{"compound": "OH-terminated α-cristobalite SiO2(101) bearing 4.9 single Si–OH groups per square nanometer", "system": "C atom (in C4H9Cl2HfO; bonded to O and 3 C) of the adsorbed product of the step O-HfCl3* + tBuOH → O-HfCl2(OtBu)* + HCl (earlier: HfCl4 binds at O-H and loses Cl as HCl), areal coverage of 0.61 per square nanometer", "method": "PBEsol ΔSCF on r2SCAN+rVV10 geometries", "remark": "not checked against measurements; the product may have lower forms", "core-level C 1s binding-energy shift (relative to C bonded to O and 3 C in gaseous tBuOH) [eV]": -0.21}